Computed values

| Compound | Space group | Case | Method | Remark | Result |
|---|---|---|---|---|---|
| ordered Si₀.₅Sn₀.₅ | R3m, No. 160 | - | PBE | - | N(E) within ~0.4 eV of EF 0.119 states/eV per atom |
| MoSi₇C₈ | R3m, No. 160 | gallium atom occupying a silicon lattice site (Ga_Si) (site 5 of 7), doped with 14.3% gallium | vdW-DF-cx | doubtful: the average over energy may be far from the value at the Fermi level itself, and can even change the other way | N(E) within ~0.4 eV of EF 0.112 states/eV per atom |
| Hf₅ZrTiN₇ | R3m, No. 160 | - | PBEsol | - | N(E) within ~0.4 eV of EF 0.328 states/eV per atom |
| wilkmanite (Ni₃Se₄) | C2/m, No. 12 | sulfur atom occupying a selenium lattice site (S_Se) (5-fold site), doped with 6.25% sulfur | PBEsol | - | N(E) within ~0.4 eV of EF 0.604 states/eV per atom |
| TaPt2S4Se2 | P-3m1 | P substituting for Se, 1 in 8 | vdW-DF-C09 | - | N(E) within ~0.4 eV of EF 0.332 states/eV per atom |
| MoVS₂Te₂ | P6̄m2, No. 187 | - | LDA | - | N(E) within ~0.4 eV of EF 0.547 states/eV per atom; spin polarisation near the Fermi level -7.90 %; max. atomic spin moment ms 0.338 μB |
| SrGa₂H₂ | P3̄m1, No. 164 | barium atom occupying a strontium lattice site (Ba_Sr), 1/8 substitution | rSCAN | - | N(E) within ~0.4 eV of EF 0.047 states/eV per atom |
| ordered Ge₀.₈₇₅Si₀.₁₂₅ | R3, No. 146 | neutral germanium-site vacancy (V_Ge) (site 2 of 3), 32-site supercell | r2SCAN | - | N(E) within ~0.4 eV of EF 0.186 states/eV per atom |
| ZrReSi | P31m, No. 157 | neutral hydrogen at an interstitial site (Hᵢ), 27-site supercell | r2SCAN | - | N(E) within ~0.4 eV of EF 0.175 states/eV per atom |
| CoPdTe₄ | P2/m, No. 10 | biaxially strained by -1.6% in the (001) plane ({10-10} in parent hexagonal indices) | LDA | - | N(E) within ~0.4 eV of EF 0.435 states/eV per atom |
| BaSrNb₂O₆ | I4/mmm, No. 139 | - | r2SCAN | - | N(E) within ~0.4 eV of EF 0.236 states/eV per atom |
| BaN₂ | C2/c, No. 15 | - | LAK | - | N(E) within ~0.4 eV of EF 0.512 states/eV per atom |